Calculations on a Zn atom (neighbours O at 1.93, 1.98, 2.09 and 2.25 Å; nearest metal Zn at 2.87 Å; 1.9 Å from the defect) at an O vacancy (charge +1; the missing O was bonded to 1 In and 2 Zn; nearest metals Zn at 1.9 Å, In at 2.0 Å, Zn at 2.4 Å, Zn at 2.8 Å and In at 3.4 Å) in amorphous In-Ga-Zn oxide (In:Ga:Zn = 1:1:2) with HSE06 on r2SCAN geometries (remark: not checked against measurements; a learned potential made the glass; the isotropic part lacks core polarization; this form is never the stable one in HSE06) yield an isotropic part of the ⁶⁷Zn hyperfine interaction of 62.9 MHz, a ⁶⁷Zn hyperfine principal value (smallest in magnitude) of 55.8 MHz, an intermediate-magnitude principal value of the ⁶⁷Zn hyperfine tensor of 59.8 MHz and a largest-magnitude principal value of the ⁶⁷Zn hyperfine tensor of 73.1 MHz.